First-principles data

[r2SCAN] SrCuP (No. 194), (10-12) facet, CuP termination above 2 Sr: average surface stress (f_xx + f_yy)/2 (positive in tension) = 0.1 N/m
[r2SCAN] FeB (Cmcm), (001) surface, ending in half a plane of FeB over FeB: average surface stress (f_xx + f_yy)/2 (positive in tension) = 2.5 N/m
[r2SCAN] BaYAgO3 (No. 11), (10-1) facet, O termination above YO: outward relaxation of surface O atoms relative to the slab center = -0.08 Å
[r2SCAN with HSE06 band edges] InSiP3 (No. 62), silicon monovacancy, in the growth that favours it most (remark: further charges may be stable): defect formation energy E^f for a mid-gap Fermi level = 1.33 eV